Simulation summary

Crystal; Space group; Case; Theory; Remark; Result
CoCl2 adsorbed on the Si-terminated CoSi2(111) surface; -; -; rev-vdW-DF2; -; "shortest bond from adsorbate Co to surface Si 2.33 Å; shortest bond from adsorbate Co to surface Co 2.58 Å; shortest bond from adsorbate Cl to surface Si 2.22 Å; longest Co-Cl bond length within the adsorbate 2.36 Å"
dissociation of adsorbed CH3C(CH2)N into adsorbed CH3C(CH)N and H on Mo(321); -; -; r2SCAN+rVV10//rev-vdW-DF2; not checked against measurements; reaction energy (each species adsorbed separately) -0.62 eV
cubic Sc2O3; #206; P_Sc, on the 8a site with 6 O neighbours at a mean 2.12 Å; r2SCAN with HSE06 band edges; a further charge may be stable; "highest stable charge 2 e; lowest stable charge 0.00 e"
gaseous chlorine trifluoride (ClF3); -; "F atom (bonded to Cl; F-Cl 1.71 Å; one of 2 alike), isolated molecule"; PBEsol ΔSCF on r2SCAN+rVV10 geometries; -; "core-level F 1s binding energy (from the vacuum level, calibrated to one measured line) 692.44 eV; core-level F 1s binding-energy shift (relative to F bonded to H in gaseous HF) -1.87 eV"